| Compound | Symmetry | System | Functional | Remark | Highest zone-center phonon frequency [cm⁻¹] |
|---|---|---|---|---|---|
| VMnGa | I4mm | - | PET-OMat-S (machine-learned potential) | without LO-TO splitting | 312 |
| Hf2ZrNbN4 | No. 47 | - | DFT (PBEsol) | without LO-TO splitting | 550 |
| GeTiO4 | No. 65 | - | DFT (PBEsol) | without LO-TO splitting | 799 |
| Xe | No. 194 | pressurized to 1.5 GPa | r²SCAN+D3(BJ) | without LO-TO splitting | 72 |
| RbPbH2 | C2 | - | DFT (r2SCAN) | without LO-TO splitting | 1407 |
| B2 MnPd | No. 221 | (001) in-plane biaxial strain of -1.2% | hybrid DFT (HSE06) | not the ground state; without LO-TO splitting | 197 |
| hexagonal YSi2 | - | - | DFT (LDA) | without LO-TO splitting | 429 |
| GaBrI2 | No. 12 | pressurized to 3 GPa | r²SCAN+D3(BJ) | without LO-TO splitting | 293 |
| CaLa2Ga3 | No. 123 | uniaxial strain ε = +2.4% along [001] | hybrid DFT (HSE06) | without LO-TO splitting | 171 |
| CuAlSe2 | No. 84 | - | PET-OMAD-S (machine-learned potential) | without LO-TO splitting | 419 |
| NiCu2Sn | Amm2 | - | DFT (PBEsol) | without LO-TO splitting | 240 |
| AuCd4 | No. 139 | - | DFT (r2SCAN) | without LO-TO splitting | 144 |